Computed values

the Σ27 (552)[1-10] symmetric tilt grain boundary in bcc Nb / r²SCAN / shortest Nb–Nb interatomic distance: 2.54 Å